gas-phase abstraction from Al(C2H5)3 by atomic hydrogen to form Al(C2H4)(C2H5)2 and H2 / ωB97X-D3(BJ) / net atomic charge of Al in the first product by Hirshfeld partitioning: 0.48 e / r(H-H) for the newly formed bond in product 2: 0.76 Å / Mayer bond order (MBO) of the H–H bond formed in the second product: 1.00